DFT results

Y6GeSi2S3 (C2/m, No. 12) was studied in r²SCAN, where its modulus of rigidity equals 47.0 GPa, its Young's modulus (Y) equals 116 GPa, its Poisson coefficient equals 0.24, its ρ equals 4.47 g/cm³, its incompressibility K equals 74.7 GPa and its A^U equals 0.67. Ta2Te (C2/m) was studied in r²SCAN, where its mean Bader effective charge QB of Ta equals 0.43 e and its mean Bader effective charge QB of Te equals -0.86 e. InLaS3 (P21/m, No. 11) was studied in r²SCAN+rVV10 shifted to the HSE06 gap, where its refractive index in the long-wavelength limit equals 2.45, its ε∞ equals 5.98, its refractive index at 589 nm equals 2.61, its birefringence Δn at long wavelengths equals 0.170, its optical birefringence at 589 nm equals 0.191 and its Vd equals 11. K2Cu(SO4)2·6H2O (P21/c) was studied in r²SCAN, where its saturation magnetisation μ_0M_s equals 0.036 T. Within r²SCAN, Ga4IrNi3Y2 (P-4m2, No. 115) is found to have an imaginary part of the dielectric constant due to interband transitions at 3 eV of 9.2 and an imaginary part of the dielectric constant due to interband transitions at 5 eV of 6.8. InIrRhNb (I-4m2, No. 119) was studied in r²SCAN, where its ρλ product along the least favorable axis equals 47.8 ×10⁻¹⁶ Ω m². UInI6 (R-3, No. 148) was studied in r²SCAN+U, where its energy above the ground-state hull equals 77 meV atom⁻¹ and its ρ equals 5.48 g/cm³. InCuZr (F-43m, No. 216) was studied in HSE06, where its calculated Eg^SOC equals 0.00 eV.